- initially bare TiN(100), then modified (N replaced by O: 5.6 per nm²), recoil ejection of Ti from the surface, kick along the outward normal to the Ti atom, which has 3 Ti-N and 2 Ti-O bonds to the surface and lies 0.27 Å below the highest atom, 0.71 nm² cell at 0 K, one trajectory after a recoil of 7.839 eV: r²SCAN molecular dynamics magnetic moment within the Ti's atomic spheres (at 109.36 fs) 2.46 μB, magnetic moment within the Ti's atomic spheres (at 137.43 fs) 2.50 μB, magnetic moment within the Ti's atomic spheres (at 171.11 fs) 2.52 μB